DFT results

Compound; Symmetry; Case; Theory; Remark; E_surf [J/m^2]
cubic ZrNH; F-43m, no. 216; (1 1 0)-oriented surface, slab thickness = 5.3 Å; r2SCAN+SOC; doubtful: it includes the strain energy of another functional's geometry; 1.53